Simulation summary

At the HSE06 hybrid DFT level, vanadium substituting for Ti in anatase titanium dioxide (in its lowest form at each charge) (remark: an unsure charge correction; the supercell may bias an open shell's anisotropy; not checked against measurements) shows a Fermi level above E$_{V}$ at which the stable charge state changes between +1 and 0, for a hydrostatic volume change of +1.5% of 2.077 eV, an ε(+1/0) − E$_{VBM}$ at +2% biaxial (001) strain of 2.100 eV and a thermodynamic transition level (+1/0) relative to the valence band maximum, uniaxial stress along [100] giving +1% strain, energetically preferred orientation of 2.077 eV. According to HSE06 hybrid DFT, Zn on Si's site next to interstitial O in diamond cubic Si [Fd-3m] (in its lowest form at each charge) has a Fermi level above E$_{V}$ at which the stable charge state changes between 0 and -1, for a hydrostatic volume change of +1.5% of 0.906 eV, a thermodynamic transition level 0/-1 above the valence band edge for +2% biaxial strain on (001), in the most stable defect orientation of 0.782 eV and a thermodynamic transition level (0/-1) relative to the valence band maximum, uniaxial stress along [110] giving +1% strain, energetically preferred orientation of 0.887 eV.